DFT results

According to DFT (r2SCAN), L12 PdPt₃ (remark: doubtful) has a ΔE_mix vs. Fm3̄m Pd and Fm3̄m Pt of -33.13 meV atom⁻¹.